Computed values

r2SCAN+rVV10 run on Ba4Cu3O6Se (Im-3m), neutral Ar interstitial, 28-atom cell finished: average DOS within approximately ±0.4 eV of the Fermi level = 0.164 states/eV per atom
r²SCAN run on In3GaP2Sb2 (Pm), neutral P vacancy (next to 2 Ga and 2 In), 32-atom cell finished: average outward movement of the atoms coordinating the defect site = -0.538 Å, maximum displacement of a host atom from its unrelaxed position = 2.593 Å
PBEsol+DMFT run on SrFe2NAs (Cmcm, #63) finished: largest local d moment surviving at long times in the paramagnet = 0.697 μ_B, largest unscreened (instantaneous) d-shell local moment = 1.961 μ_B
mBEEF run on AgGaSTe (Cc), (010) surface, 8.4 Å film finished: calculated minimum vertical band gap = 1.788 eV
PET-OMat-S (machine-learned potential) run on RuPdGa2 (Fm-3m, #225), (110)-oriented surface, film thickness 4.3 Å finished: surface energy σ = 1.14 J/m²
optB86b-vdW run on B2 TiRu (Pm-3m, #221) finished: average DOS within approximately ±0.4 eV of the Fermi level = 0.313 states/eV per atom
r²SCAN run on Hf3Cr2N5 (I4/mmm, #139) finished: cell volume per atom = 10.9 Å³ per atom
PBEsol+SOC run on Sr2PtAuAl12 (I4/mmm, #139) finished: ΔHf = -0.40 eV/atom
mBEEF run on Ga2Al6N6AsP (Cm, #8) (remark: doubtful: it includes the strain energy of another functional's geometry) finished: energy of mixing ΔE_mix (reference states: GaAl3N3As and GaAl3N3P, both in space group Pm) = 1.605 meV atom⁻¹
HISS run on Na2ThAg2Se4 (C2/m, #12), (001)-oriented surface, film thickness 20.8 Å finished: ionization potential = 4.69 eV
r²SCAN run on Mg2Cd4S4TeSe (Cm, #8) finished: density ρ = 4.339 g/cm^3, average nearest-neighbor distance = 2.515 Å, lattice parameter along the a axis = 7.316 Å, b-axis lattice constant = 12.62 Å, unit-cell edge length c = 7.314 Å, β (conventional cell) = 109.2 degrees
PBEsol run on UPdGa (P-62m, #189), (10-10)-oriented surface, film thickness 5.9 Å finished: surface energy σ = 1.85 J/m²
r²SCAN run on Na3VF6 (P21/c), Hf substituting for V, 1 in 4 finished: total magnetic moment per cell = 7 μ_B, highest spin moment of any atom = 1.929 μ_B
HSEsol run on YNbO4 (P2/c, #13), (010)-oriented surface, film thickness 16.2 Å finished: E_vac − E_CBM = 3.53 eV
PBEsol run on Pb8Sn2Se6TeS3 (Pm, #6) finished: ΔHf = -0.50 eV/atom
r²SCAN run on Ag2V3S6Se (P-62m, #189), (10-10)-oriented surface, film thickness 14.1 Å finished: calculated energy gap = 0.00 eV
MACE-MPA-0 (machine-learned potential) run on AuSn3 (C2, #5), neutral Au monovacancy (V_Au) (site 2 of 3), 32-atom host supercell, Sn-rich regime finished: formation energy = 0.44 eV
r²SCAN run on Hf2RhAl3 (R-3m, #166), Ni incorporated on the Rh sublattice (Ni_Rh), 1 out of 4 finished: lattice parameter along the a axis = 5.245 Å, unit-cell edge length c = 12.47 Å, average nearest-neighbor distance at the 6-coordinate dopant site = 2.542 Å, relative variation of the volume per atom = -0.803 %
HSE06 run on CrNi2 (I4/mmm, #139), neutral Ni monovacancy (V_Ni), supercell size: 27 atoms finished: average DOS within approximately ±0.4 eV of the Fermi level = 0.715 states/eV per atom
PBEsol run on BaCuGa2 (Cmcm, #63), (110)-oriented surface, film thickness 7.8 Å finished: average DOS within approximately ±0.2 eV of the Fermi level = 0.676 states/eV per atom
PBEsol run on Cs2IrCl4Br2 (I4/mmm, #139), (100)-oriented surface, film thickness 11.1 Å finished: surface energy σ = 0.12 J/m²
r²SCAN run on Ag4Al3 (R3, #146) finished: average DOS within approximately ±0.4 eV of the Fermi level = 0.283 states/eV per atom
HSE06 run on HgI2, sheet finished: E_vac − E_CBM = 4.17 eV
PBEsol run on Y4PdZn2Al (R-3m) finished: bulk modulus B0 = 74 GPa